DFT results

crystal, symmetry, case, method, remark, energy of formation [eV]
Zn3HgCd3S7, No. 160, "neutral F interstitial (F_i), 42-atom cell, chemical potentials of the pure elements", DFT-HSE06, doubtful: it includes the strain energy of another functional's geometry, -1.07
Ir3RhAl6, P3m1, "neutral Al vacancy (site 3 of 6), 30-atom cell, from the pure elements", DFT-r2SCAN, -, 3.37
Pd8Mn, No. 139, "neutral Mn-on-Pd antisite defect (Mn_Pd) (next to 2 Mn and 10 Pd), Mn-rich limit, 27-atom supercell", DFT-r2SCAN, doubtful: it includes the strain energy of another functional's geometry, -1.47
Ti4Nb4Rh, I4/mmm, "neutral Ti vacancy, 27-atom cell, from the pure elements", DFT-HSE06, doubtful: it includes the strain energy of another functional's geometry, 2.71
PtYSi, No. 62, "neutral Pt monovacancy (V_Pt), 24-atom cell, chemical potentials of the pure elements", rev-vdW-DF2, doubtful: it includes the strain energy of another functional's geometry, 3.20
MgCa3O4, No. 123, "neutral Ca monovacancy (V_Ca) (site 2 of 2), 32-atom cell, chemical potentials of the pure elements", TM, doubtful: it includes the strain energy of another functional's geometry, 8.66
In4Zn3La2Mg, No. 115, "neutral In monovacancy (V_In) (site 1 of 3), 30-atom cell, chemical potentials of the pure elements", r2SCAN+D3(BJ)-ATM, -, 1.68
Sc2C3N6, No. 12, "neutral O interstitial (O_i), 33-atom cell, chemical potentials of the pure elements", DFT (LDA), doubtful: it includes the strain energy of another functional's geometry, -0.16
AlCu2Sc3, No. 123, "neutral Al-on-Cu antisite defect (Al_Cu), 24-atom cell, chemical potentials of the pure elements", PET-MAD-S 1.6 (machine-learned potential), -, -0.31
SnMgO2, No. 39, "neutral Sn monovacancy (V_Sn), 32-atom cell, chemical potentials of the pure elements", rVV10, -, 0.87
Pd5Ti3, No. 72, "neutral Ti monovacancy (V_Ti) (next to 10 Pd and 2 Ti), Pd-rich limit, 32-atom supercell", PET-MAD-S 1.6 (machine-learned potential), -, 0.73
Mg8Pd2Sn3, Cmmm, "neutral Mg vacancy (9-fold site), 26-atom cell, from the pure elements", TM, doubtful: it includes the strain energy of another functional's geometry, 0.95